DFT results

formula	symmetry	method	remark	energy of mixing from LiOsO3 and MgOsO3 in the R-3c structure [meV/atom]
LiMgOs₂O₆	R32	PBE	doubtful: the cell and its end members may not have kept one structure	-7.799